Computed values

## titanium monosilicide (TiSi) [P4/mmm]
HSE06 results
remark: doubtful: it includes the strain energy of another functional's geometry
heat of formation: 0.1 eV atom⁻¹
experimental value: TiSi (Pnma): formation enthalpy = -159 kJ/mol, or -0.824 eV/atom

## AgIn [Amm2]
r2SCAN+SOC results
remark: doubtful: it includes the strain energy of another functional's geometry
heat of formation: 0.0 eV atom⁻¹